First-principles data

Task: estimate the optB88-vdW result for CaAuCuGe2 in I-4m2, no. 119.
Answer: density of states N(E) averaged over approximately EF ± 0.2 eV 0.310 states/eV per atom

Q: What does SCAN0 give for CsYBiH in P3m1?
A: The calculated minimum vertical band gap is 3.339 eV.

Task: estimate the DFT-LDA result for NbGeP in P4/nmm.
Answer: density of states N(E) averaged over approximately EF ± 0.2 eV 0.289 states/eV per atom

Task: estimate the HISS result for Ca3AuIn2 in P4/mmm, no. 123.
Answer: volume 27 A^3/atom

Task: estimate the SevenNet-0 (machine-learned potential) result for CaScCu2Al2 in P-3m1, no. 164.
Answer: lowest optical-branch frequency at the BZ center (negative for an imaginary mode) 97.99 cm⁻¹

Q: What does r²SCAN give for KRbLaYTe4 in P2/m, no. 10 (+1.6% biaxial strain in the (001) plane)?
A: The calculated band gap Eg is 1.9 eV.

Task: estimate the r²SCAN result for ScCa2BiO6 in R3, no. 146.
Answer: D_calc 5.401 g/cm³, average nearest-neighbor distance ⟨dNN⟩ 2.122 Å, cell length a 5.665 Å, length of lattice vector c 14.27 Å and ⟨dNN⟩ (Ca site, 3-fold coordination) 2.329 Å

Task: estimate the optB86b-vdW result for InPdCu2Sn8 in I4/mmm, no. 139.
Answer: calculated band gap Eg 0.0 eV

Task: estimate the GW (G0W0 from r2SCAN) result for OCl2 in I41/amd.
Answer: calculated band gap Eg 3.8 eV

Q: What does vdW-DF2 give for CuIn2AsS2 in I-4m2, no. 119?
A: The formation energy per atom is -0.5 eV per atom.

Task: estimate the r²SCAN result for In2AlSb3 in P3m1 (remark: without LO-TO splitting).
Answer: maximum zone-center phonon frequency (no LO-TO splitting) 311 cm⁻¹

Task: estimate the GGA-PBEsol result for TlHfS2Cl in P2_1/m, no. 11 (+3% uniaxial strain along [010], other dimensions held) (remark: doubtful).
Answer: total (electronic + ionic) dielectric constant 26

Task: estimate the r2SCAN+rVV10 result for Ca2LaTaO6 in R-3, no. 148 (-1.6% biaxial strain in the (0001) plane).
Answer: volume 14 A^3/atom

Q: What does PBEsol+DMFT give for Sc3Co2Ga in P4/mmm, no. 123 (-3.6% uniaxial strain along [001])?
A: The largest persistent d-electron local moment in the paramagnet is 0.364 μ_B, the instantaneous d-shell moment (maximum over sites) is 1.468 μ_B and the ratio of the quasiparticle effective mass to the band mass is 1.548.

Task: estimate the GGA-PBEsol result for ZnSbSe in Pmn2_1, no. 31 (remark: without LO-TO splitting).
Answer: maximum zone-center phonon frequency (no LO-TO splitting) 203 cm⁻¹

Task: estimate the r²SCAN result for Sr3Ca3GeO8 in C2/m, no. 12 (+3% biaxial strain in the (001) plane).
Answer: cell length a 9.993 Å, lattice constant b 10.01 Å, length of lattice vector c 6.862 Å, D_calc 4.031 g/cm³, average nearest-neighbor distance ⟨dNN⟩ 2.227 Å and minimum first-shell distance around Ca 2.403 Å